First-principles data

[r2SCAN+D3(BJ)] YGaI (space group P-3m1), sheet, 1 layer: density of states within about 0.2 eV of the Fermi energy = 0.199 states/eV per atom
[PET-MAD-S 1.6 (machine-learned potential)] MoGeO2 (space group R-3m): mean atomic volume = 11.7 Å³ per atom
[r2SCAN meta-GGA] Mo2Ru3Ni (space group #8): mean atomic volume = 13.8 Å³ per atom
[DSH] cinnabar-type HgSe: calculated widest band gap in the vicinity of the Fermi level = 1.970 eV, calculated E_LUMO − E_HOMO = 1.970 eV; vs measured: HgSe (F-43m): band gap = 0.0 eV (zero-gap material)
[r2SCAN+rVV10] L12 AgCu3 (space group Pm-3m), (111) surface, 4.3 Å film (remark: doubtful: it includes the strain energy of another functional's geometry): surface formation energy = 1.51 J/m²
[DFT (PBEsol)] Sc5Pt4Ga (space group #123), Hg on the Ga site (HgGa), 1 out of 4: density of states within about 0.4 eV of the Fermi energy = 0.639 states/eV per atom
[PET-OMat-S (machine-learned potential)] V3Sn (space group #123), neutral missing Sn atom (Va_Sn), 32-atom supercell, V-rich conditions: E_f = 2.66 eV
[vdW-DF-cx] AuBiO2 (space group C2/m), neutral Bi vacancy, 32-atom cell, from the pure elements (remark: doubtful: it includes the strain energy of another functional's geometry): E_f = 4.99 eV
[r2SCAN meta-GGA] LaRh3In4 (space group #229): ΔE_f = 0.02 eV atom⁻¹
[r2SCAN meta-GGA] In2Ga4PAs5 (space group P3m1): ΔE_f = -0.40 eV atom⁻¹
[DFT-LDA] Ba2PtCu (space group #160) (remark: doubtful): average v_F = 3.101 10⁵ m/s
[HSE06 hybrid DFT] Au4Si (space group #20), (001) surface, film thickness 11.7 Å: workfunction = 4.91 eV
[PET-OMat-S (machine-learned potential)] YMnGe (space group #62), neutral missing Y atom (VY), 24-site supercell, all Δμ = 0 relative to the elemental phases: E_f = 3.22 eV
[r2SCAN meta-GGA] Mn2Ga5 (space group P4/mbm), (100) surface, 13.0 Å film: total magnetic moment per atom = 0.83 μB per atom
[HSE06 hybrid DFT] Ta3WMo2, film with its surfaces parallel to the (100) planes, slab thickness of about 9 Å, surface indexed in the ordered cell: density of states within about 0.2 eV of the Fermi energy = 0.660 states/eV per atom
[DFT-LDA] ordered Cd0.5Zn0.5S0.625Te0.375 (space group #156), neutral missing S atom (VS) (site 1 of 5), 48-site supercell, all Δμ = 0 relative to the elemental phases (remark: doubtful: it includes the strain energy of another functional's geometry): E_f = 3.42 eV
[HSE06 hybrid DFT] Au3AgSn3 (space group #148), (10-11) surface, film thickness 12.9 Å: calculated E_gap = 0.00 eV
[PET-MAD-S 1.6 (machine-learned potential)] BaMg2AgZn (space group #107), (100) surface, film thickness 4.6 Å: surface formation energy = 0.68 J/m²
[r2SCAN meta-GGA] Ga4NP3 (space group #25): a-axis length = 3.692 angstrom, cell parameter along the b axis = 7.431 angstrom, c-axis length = 5.167 angstrom
[r2SCAN meta-GGA] Ti6Rh7Al16 (space group #225), Cd on the Al site (CdAl) (9-fold site), 1 out of 16: density of states within about 0.4 eV of the Fermi energy = 0.576 states/eV per atom
[r2SCAN meta-GGA] Pb3SnS4 (space group #65), In on the Pb site (InPb) (site 2 of 2), 1 out of 12: substitution energy = 0.55 eV
[SevenNet-l3i5 (machine-learned potential)] CrRh3 (space group Pm-3m): mean atomic volume = 13.8 Å³ per atom
[rev-vdW-DF2] ZrIr2Cu (space group #123), neutral interstitial C atom (C_i), 32-site supercell, all Δμ = 0 relative to the elemental phases (remark: doubtful: it includes the strain energy of another functional's geometry): E_f = 0.27 eV
[r2SCAN+SOC] BaCu2P4 (space group Fddd), (010) surface, 12.6 Å film: density of states within about 0.2 eV of the Fermi energy = 0.108 states/eV per atom